DFT results

Formula	Case	Method	Remark	Bader charge of N (ground state) [e]	Bader charge of N (with the core hole, counting its charge) [e]	Range of the initial-state N 1s shifts over the like atoms (highest less lowest) [eV]
Si3N4(0001) (β phase, NH2: 6.0 nm⁻², NH: 6.0 nm⁻²)	surface N atom (bonded to 2 H and Si, and to Al of the adsorbate; donating an H bond to N; level with the adsorbate-free surface's top heavy atom; one of 2 alike) beside the adsorbed product of the step N-AlMe2* + NH3 → N-AlMe(NH2)* + CH4 (earlier: AlMe3 monomer binds at N-H and loses Me as CH4), surface coverage 0.67 nm⁻²	r2SCAN on r2SCAN+rVV10 geometries	the product may have lower forms	-1.67	-1.46	0.19